Compound	Space group	Method	Result
Co6ZrYB4	Pmmm, no. 47	r2SCAN	yttrium 4d occupation number per atom 2.2; occupied Y 4d band center relative to the Fermi level -3.00 eV; zirconium 4d occupation number per atom 3.0; occupied Zr 4d band center relative to the Fermi level -2.81 eV; cobalt 3d occupation number per atom 7.8; occupied Co 3d band center relative to the Fermi level -2.40 eV
Mg2Pd3Hg	Cmmm	r2SCAN	palladium 4d occupation number per atom 9.6; occupied Pd 4d band center relative to the Fermi level -3.03 eV; mercury 5d occupation number per atom 9.9; occupied Hg 5d band center relative to the Fermi level -7.97 eV
Nb9Te2S3	P21/m	r2SCAN	niobium 4d occupation number per atom 4.3; occupied Nb 4d band center relative to the Fermi level -2.41 eV; tellurium 5s occupation number per atom 1.7; occupied Te 5s band center relative to the Fermi level -12.15 eV; tellurium 5p occupation number per atom 4.1; occupied Te 5p band center relative to the Fermi level -3.90 eV
Al3AuPtNiZr3	P-6, no. 174	r2SCAN	gold 5d occupation number per atom 9.4; occupied Au 5d band center relative to the Fermi level -5.64 eV; aluminum 3p occupation number per atom 2.5; occupied Al 3p band center relative to the Fermi level -3.15 eV
Bi4SiSe7	P-3m1, no. 164	r2SCAN+rVV10	bismuth 6s occupation number per atom 2.0; Bi 6s-band center vs. VBM (occupied states) -10.59 eV; bismuth 6p occupation number per atom 2.4; silicon 3p occupation number per atom 1.9; selenium 4p occupation number per atom 4.5; Se 4p-band center vs. VBM (occupied states) -2.68 eV
Al3Pt4Zr	R-3m, no. 166	r2SCAN	zirconium 4d occupation number per atom 2.9; occupied Zr 4d band center relative to the Fermi level -2.81 eV; platinum 5d occupation number per atom 9.0; occupied Pt 5d band center relative to the Fermi level -4.41 eV; aluminum 3p occupation number per atom 2.2; occupied Al 3p band center relative to the Fermi level -4.83 eV
ScK2Te3O12	R-3m, no. 166	r2SCAN	tellurium 5p occupation number per atom 1.2; occupied Te 5p band center relative to the Fermi level -5.57 eV; oxygen 2p occupation number per atom 5.0; occupied O 2p band center relative to the Fermi level -2.25 eV
BiZnPd6	P4/mmm, no. 123	r2SCAN	palladium 4d occupation number per atom 9.4; occupied Pd 4d band center relative to the Fermi level -2.53 eV; zinc 3d occupation number per atom 10; occupied Zn 3d band center relative to the Fermi level -6.83 eV; bismuth 6s occupation number per atom 1.8; occupied Bi 6s band center relative to the Fermi level -10.96 eV
In6Pd5	Immm, no. 71	r2SCAN	palladium 4d occupation number per atom 9.4; occupied Pd 4d band center relative to the Fermi level -3.39 eV; indium 5s occupation number per atom 1.0; occupied In 5s band center relative to the Fermi level -6.51 eV; indium 5p occupation number per atom 2.0; occupied In 5p band center relative to the Fermi level -3.73 eV
Ir5RhMo2	Amm2, no. 38	r2SCAN	molybdenum 4d occupation number per atom 5.1; occupied Mo 4d band center relative to the Fermi level -3.72 eV; rhodium 4d occupation number per atom 8.1; occupied Rh 4d band center relative to the Fermi level -3.64 eV; iridium 5d occupation number per atom 7.8; occupied Ir 5d band center relative to the Fermi level -4.06 eV
PbCuGd	P63mc, no. 186	r2SCAN	lead 6s occupation number per atom 1.5; occupied Pb 6s band center relative to the Fermi level -9.31 eV; lead 6p occupation number per atom 3.2; occupied Pb 6p band center relative to the Fermi level -2.51 eV
V4Ba2Te3O18	C2/c, no. 15	r2SCAN	barium 5p occupation number per atom 5.9; Ba 5p-band center vs. VBM (occupied states) -10.07 eV; vanadium 3d occupation number per atom 3.0; V 3d-band center vs. VBM (occupied states) -3.02 eV; tellurium 5s occupation number per atom 1.4; Te 5s-band center vs. VBM (occupied states) -7.84 eV